Calculated properties

* a-InGaZnO4 (cooling rate 3 K/ps), Zn atom (bonded to 4 O at 1.96 to 2.12 Å), pristine structure from quench run 3: LAK on r2SCAN geometries (remark: such values missed their lab check; a learned potential made the glass) quadrupole coupling C_Q of ⁶⁷Zn 26.4 MHz